Computed values

crystal & case & theory & remark & binding energy relative to interstitial F 5.5 Å into amorphous SiO$_2$, bound positive, Fermi level at the amorphous HfO$_2$ valence band edge [eV] & fluorine binding energy with respect to interstitial F 5.5 Å into amorphous SiO$_2$ (positive = bound), Fermi level in the middle of the amorphous HfO$_2$ band gap [eV] \\
\hline
model 2 of the a-HfO$_2$/a-SiO$_2$ interface with a nearby O vacancy and added F & d$_{int}$ = 0.3 Å (in a-HfO$_2$, from interface #1) & HSE & one site in one model; a lower structure may be missing; not checked against measurements & 1.77 & 3.02 \\